Computed values

HSE06 gives a nearest-neighbor Mg(Al)–H(i) pair in α-Al2O3 [R-3c] (charge -1, spin 1/2, about C3 symmetry, nucleus: Al with 6 O at 1.86 to 1.98 Å, 3.66 Å from the atom with the most spin, mean of 3 alike) (remark: this charge is never the stable one; the isotropic part lacks core polarization) a ²⁷Al isotropic hyperfine coupling constant of 5.21 MHz and a b(²⁷Al) = (A_∥ − A_iso)/2 of 0.69 MHz. PBEsol on HSE06 geometries gives C on N's site next to interstitial H in wurtzite AlN [P63mc] (charge -1, spin 1/2, about Cs symmetry, nucleus: Al with 4 N at 1.85 to 1.90 Å, 4.06 Å from the atom with the most spin, mean of 2 alike) (remark: this charge is never the stable one; the isotropic part lacks core polarization) a ²⁷Al isotropic hyperfine coupling constant of 18.6 MHz and a b(²⁷Al) = (A_∥ − A_iso)/2 of 1.12 MHz.